Calculated properties

| crystal | symmetry | functional | result |
|---|---|---|---|
| BaSm2FeS5 (barium samarium iron sulfide) | I4/mcm | DFT (r2SCAN) | ratio of bulk modulus to shear modulus 1.77; v_l 4.78 km s⁻¹; transverse sound velocity 2.71 km s⁻¹; average sound velocity 3.01 km s⁻¹; Debye temperature 316 K; amorphous limit of the lattice thermal conductivity 0.71 W/(m K) |
| TlSrUCl6 (thallium strontium uranium chloride) | P-31c | r2SCAN+U | local magnetic moment on U 2.72 μB |
| LaAlTe2 (lanthanum aluminum telluride) | Pm | r2SCAN with spin–orbit coupling | spin splitting of the valence band 130 meV; SOC-induced conduction-band spin splitting 10 meV |
| Br6 H2 Mn1 | C2/c | r2SCAN+U+rVV10 | local magnetic moment on Mn 3.50 μB |
| Ba1 Fe7 Mn1 O24 Sr7 | R3m | r2SCAN+U | per-atom electron population of the occupied O(2p) states 5.1; DOS-weighted average of E − E_F over occupied O 2p states -2.45 eV |
| RaAg2O4 (radium silver oxide) | I41/a | DFT (r2SCAN) | mean atoms-in-molecules (AIM) charge on Ag 1.15 e; mean atoms-in-molecules (AIM) charge on Ra 1.67 e; mean atoms-in-molecules (AIM) charge on O -0.99 e |
| CmCu2P2 | P-3m1 | DFT (r2SCAN) | formation enthalpy with spin-orbit coupling -0.768 eV per atom; N(E_F) including spin-orbit coupling 0.46 per eV per atom |
| N1 S1 Zr4 | I41md | DFT (r2SCAN) | spectral reflectance R(λ) at 450 nm 49 %; spectral reflectance R(λ) at 550 nm 52 %; spectral reflectance R(λ) at 633 nm 51 %; spectral reflectance R(λ) at 650 nm 51 % |